Bi4ZnO9 in P2/c / DFT (r2SCAN) / C11 132 GPa / C12 63.6 GPa / C13 68.1 GPa / C22 142 GPa / C23 66.9 GPa / C33 142 GPa
CsNaNpF6 in P-31c / r2SCAN shifted to the HSE06 gap / refractive index in the long-wavelength limit 1.40 / high-frequency dielectric constant 1.97 / index of refraction at 589 nm 1.41 / birefringence Δn at long wavelengths 0.012 / birefringence at a wavelength of 589 nm 0.012 / V_d 77
HgPdF5 in C2/c / DFT (r2SCAN) / ΔH_f -1.5 eV/atom
KCeNiS3 in Cmcm / DFT (r2SCAN) / net magnetization 0.2 μ_B/atom
Rb2BaNp2S7 in I4/mmm / r2SCAN+rVV10 / per-atom electron population of the occupied Rb(4p) states 6.0 / occupied Rb 4p band center relative to the valence band maximum -10.46 eV / per-atom electron population of the occupied Ba(5p) states 6.0 / occupied Ba 5p band center relative to the valence band maximum -13.04 eV / per-atom electron population of the occupied Np(6d) states 2.7 / per-atom electron population of the occupied Np(5f) states 3.9
Ba2MgAu7 in P-4m2 / DFT (r2SCAN) / mean interband ε″ (800–2500 nm) 31
SnGe in P63mc / DFT (r2SCAN) / volume per atom 29 A^3/atom
Ca4AsNTe in Cmcm / hybrid DFT (HSE06) / calculated energy band gap 1.5 eV